compound & case & method & remark & log10(k$_{des}$/s⁻¹) at 200 °C & log10(k$_{des}$/s⁻¹) at 300 °C & log10(k$_{des}$/s⁻¹) at 400 °C \\
\hline
Zn(C$_2$H$_5$)F adsorbed on the Mo(110) surface & - & detailed balance with unit sticking on optB88-vdW//rev-vdW-DF2 & the same calculation in rev-vdW-DF2 missed its lab check on binding energies; some starts fell apart, so it may be short-lived & -2.2 & 1.1 & 3.5 \\
surface-bound Al(CH$_3$CH(CH$_2$)CH$_3$)I2 on Al$_3$Ti (110), Al-terminated & - & detailed balance with unit sticking on optB88-vdW//rev-vdW-DF2 & the same calculation in rev-vdW-DF2 missed its lab check on binding energies; an adsorbate has partly split; some starts fell apart, so it may be short-lived & -4.3 & -0.4 & 2.3 \\
CH$_3$ adsorbed on CsCl-type RuSi(110) with Ru/Si termination & - & detailed balance with unit sticking on r²SCAN+rVV10//rev-vdW-DF2 & the same calculation in rev-vdW-DF2 missed its lab check on binding energies & -1.0 & 1.9 & 3.9 \\
cyclic C(CH$_2$CH$_3$)CH$_2$CH$_2$CH$_2$CH adsorbed on Al-terminated RuAl(100) & - & detailed balance with unit sticking on rev-vdW-DF2 & this method missed its lab check on binding energies & 7.6 & 9.5 & 10.7 \\
AlClI2 adsorbed on Al/Rh-terminated RhAl(110) & - & detailed balance with unit sticking on rev-vdW-DF2 & this method missed its lab check on binding energies; a pose with a barely broken bond is lower; some starts fell apart, so it may be short-lived & -9.4 & -4.9 & -1.7 \\
CH$_3$CHCH$_2$* on Al-terminated θ-CuAl$_2$(001) & - & detailed balance with unit sticking on rev-vdW-DF2 & this method missed its lab check on binding energies & 6.3 & 8.3 & 9.6 \\
CH$_3$I/ε-TaN(10$\bar{1}$1) (N-terminated surface) & - & detailed balance with unit sticking on r²SCAN+rVV10//rev-vdW-DF2 & the same calculation in rev-vdW-DF2 missed its lab check on binding energies & -1.6 & 1.3 & 3.3 \\
C$_6$H$_6$ adsorbed on the Ru(10$\bar{1}$1) surface & - & detailed balance with unit sticking on RPBE//rev-vdW-DF2 & the same calculation in rev-vdW-DF2 missed its lab check on binding energies & 8.2 & 9.7 & 10.8 \\
Al(C$_2$H$_5$)$_2$(acetylacetonato) adsorbate on Al/Sc-terminated Al$_3$Sc(111) & acac: acetylacetonate & detailed balance with unit sticking on rev-vdW-DF2 & this method missed its lab check on binding energies & 4.4 & 7.2 & 9.1 \\
NO adsorbate on NiSi$_2$(111), Si-terminated & - & detailed balance with unit sticking on RPBE//rev-vdW-DF2 & the same calculation in rev-vdW-DF2 missed its lab check on binding energies; the surface itself rearranges & 7.6 & 9.3 & 10.4 \\
single-atom Zn adsorbate on the Ir(111) facet & - & detailed balance with unit sticking on r²SCAN+rVV10//rev-vdW-DF2 & the same calculation in rev-vdW-DF2 missed its lab check on binding energies & -9.6 & -5.5 & -2.6 \\
Al[CH$_3$CH(CH$_2$)CH$_3$]3 adsorbed on Al$_3$Ta(110) terminated by a layer of Al atoms & - & detailed balance with unit sticking on optB88-vdW//rev-vdW-DF2 & the same calculation in rev-vdW-DF2 missed its lab check on binding energies; some starts fell apart, so it may be short-lived & 6.2 & 8.4 & 9.9 \\
CH$_3$I adsorbed on the Ni(111) surface & - & detailed balance with unit sticking on r²SCAN+rVV10//rev-vdW-DF2 & the same calculation in rev-vdW-DF2 missed its lab check on binding energies & 4.4 & 6.2 & 7.4 \\
HF adsorbed on the Pt(111) surface & - & detailed balance with unit sticking on rev-vdW-DF2 & this method missed its lab check on binding energies & 11.4 & 11.6 & 11.7 \\
adsorbed CH$_3$OH on Co/Si-terminated CoSi$_2$(110) & - & detailed balance with unit sticking on r²SCAN+rVV10//rev-vdW-DF2 & the same calculation in rev-vdW-DF2 missed its lab check on binding energies & 8.5 & 9.8 & 10.6 \\
adsorbed H$_2$ on Si/Ti-terminated Ti$_5$Si$_3$(0001) & - & detailed balance with unit sticking on rev-vdW-DF2 & this method missed its lab check on binding energies; the program warned about an electronic state & 10.9 & 11.4 & 11.8 \\
SiI$_2$* on Si-terminated C54-TiSi$_2$(111) & - & detailed balance with unit sticking on r²SCAN+rVV10//rev-vdW-DF2 & the same calculation in rev-vdW-DF2 missed its lab check on binding energies; some starts fell apart, so it may be short-lived & -7.7 & -3.4 & -0.4 \\
HCl adsorbed on Rh(111) & - & detailed balance with unit sticking on optB88-vdW//rev-vdW-DF2 & the same calculation in rev-vdW-DF2 missed its lab check on binding energies & 10.5 & 10.9 & 11.3 \\
SiO adsorbed on Al/Co-terminated CoAl(110) & - & detailed balance with unit sticking on rev-vdW-DF2 & this method missed its lab check on binding energies & -12.5 & -7.5 & -4.0 \\
adsorbed SiCl$_4$ on Co/Si-terminated CoSi(100) & - & detailed balance with unit sticking on r²SCAN+rVV10//rev-vdW-DF2 & the same calculation in rev-vdW-DF2 missed its lab check on binding energies; the slab's lower magnetic state isn't used & 8.7 & 9.9 & 10.7 \\
SiCl3N(CH3)2 adsorbed on Si-terminated IrSi(011) (axes b < a < c) & - & detailed balance with unit sticking on rev-vdW-DF2 & this method missed its lab check on binding energies & 8.1 & 9.9 & 11.1 \\
SiH$_2$Cl$_2$(ads) on Si-terminated WSi$_2$(112), tetragonal phase & - & detailed balance with unit sticking on r²SCAN+rVV10//rev-vdW-DF2 & the same calculation in rev-vdW-DF2 missed its lab check on binding energies & 12.1 & 12.6 & 12.9 \\
NH$_3$ adsorbate on Mo$_5$Si$_3$(110), Si-terminated & - & detailed balance with unit sticking on optB88-vdW//rev-vdW-DF2 & the same calculation in rev-vdW-DF2 missed its lab check on binding energies & 6.7 & 8.2 & 9.2 \\
adsorbed CH$_3$F on Ni/Si-terminated NiSi(111) & - & detailed balance with unit sticking on r²SCAN+rVV10//rev-vdW-DF2 & the same calculation in rev-vdW-DF2 missed its lab check on binding energies & 11.5 & 11.9 & 12.1 \\
SiCl$_2$ adsorbate on TaSi$_2$(10$\bar{1}$2), Si-terminated & - & detailed balance with unit sticking on rev-vdW-DF2 & this method missed its lab check on binding energies & -3.7 & -0.2 & 2.2 \\
HCHO adsorbed on Si-terminated tetragonal MoSi2(112) & - & detailed balance with unit sticking on optB88-vdW//rev-vdW-DF2 & the same calculation in rev-vdW-DF2 missed its lab check on binding energies & -1.1 & 2.1 & 4.3 \\
HN(CH$_3$)$_2$ adsorbed on the Cu(111) surface & - & detailed balance with unit sticking on r²SCAN+rVV10//rev-vdW-DF2 & the same calculation in rev-vdW-DF2 missed its lab check on binding energies & 6.2 & 7.9 & 9.2 \\
surface-bound SiH$_3$CH$_3$ on (210)-oriented TiSi (silicon termination, axial lengths b < c < a) & - & detailed balance with unit sticking on r²SCAN+rVV10//rev-vdW-DF2 & the same calculation in rev-vdW-DF2 missed its lab check on binding energies & 4.2 & 6.3 & 7.8 \\
CH$_3$F adsorbed on the W(110) surface & - & detailed balance with unit sticking on r²SCAN+rVV10//rev-vdW-DF2 & the same calculation in rev-vdW-DF2 missed its lab check on binding energies & 10.5 & 11.1 & 11.6 \\
SiCl$_2$ adsorbate on NbSi$_2$(10$\bar{1}$2), Si-terminated & - & detailed balance with unit sticking on rev-vdW-DF2 & this method missed its lab check on binding energies & -4.3 & -0.7 & 1.8 \\
adsorbed C$_2$H$_6$ on N/Ti-terminated TiN(100) & - & detailed balance with unit sticking on rev-vdW-DF2 & this method missed its lab check on binding energies & 12.0 & 12.3 & 12.5 \\
CH$_2$CCHC(CH$_2$)OH on the Sc/Si-terminated ScSi(010) surface (c < a < b setting) & - & detailed balance with unit sticking on RPBE//rev-vdW-DF2 & the same calculation in rev-vdW-DF2 missed its lab check on binding energies & 0.7 & 3.8 & 6.0 \\